Within MS2, AlP [P4_2/mnm] is found to have a theoretical bandgap of 2.2 eV. Experiment gives AlP (phase not stated) a band gap of 2.45 eV (approximate).
Within DFT-r2SCAN, AlB2-type MnB2 [P6/mmm] (+2.25% shear strain between [0001] and [11-20]) is found to have a theoretical bandgap of 0.0 eV. As measured, unstrained MnB2 (P6/mmm) has a band gap of 0 eV (a metal, no gap).
Within DFT-r2SCAN, YZn3Co2 [Cmmm] is found to have an E_f of -0.2 eV/atom.
Ca4La3YZn4 [Cm] was studied in DFT-PBEsol (remark: doubtful: it relaxed to a cell whose proportions differ from the given one's by over 8%), where its atomic volume equals 28 Å3/atom.
Pb4SSe2Te [R3m] (at 4 GPa) was studied in SevenNet-0 (machine-learned potential), where its atomic volume equals 28 Å3/atom.
Within DFT-PBEsol, Hf2NbNi6Ga3 [Immm] is found to have an E_f of -0.5 eV/atom.
Nb3Fe3Ni3InGa2 [Imm2] was studied in DFT-HSE06, where its theoretical bandgap equals 0.0 eV.
Within DFT-PBEsol, Ta2W3V4 [P-3m1] is found to have an elastic modulus C33 of 295.8 GPa, an elastic modulus C44 of 68.45 GPa, an isotropic Poisson ratio (VRH) of 0.389, a longitudinal sound velocity vl (polycrystalline) of 4.752 km s⁻¹, a shear sound speed (polycrystalline) of 2.023 km s⁻¹ and an elastic-constant Debye temperature TD of 277.1 K.
Sr2IrPdN2 [Pmmm] was studied in DFT-HSE06, where its density of states within about 0.2 eV of the Fermi energy equals 0.309 states/eV per atom.
Ca4Au4Bi3As [Imm2] was studied in optB88-vdW, where its density of states within about 0.4 eV of the Fermi energy equals 0.219 states/eV per atom.
Cd2Hg3STe4 [Cm] (uniaxially strained by -1.6% along [010]) was studied in DFT-PBEsol (remark: without LO-TO splitting), where its top zone-centre optical mode equals 257 cm⁻¹.
Within DFT-HSE06, KRhSe2 [R3m] ((0001) in-plane biaxial strain of +1.5%) is found to have a unit-cell parameter a of 3.877 Å, a c-axis lattice parameter of 21.47 Å, a mass per unit volume of 5.346 g/cm3, a mean distance to the closest neighbouring atom of 2.711 Å, a shortest Se–neighbor distance in the first coordination shell of 2.532 Å and a maximum first-shell bond length around selenium of 2.536 Å.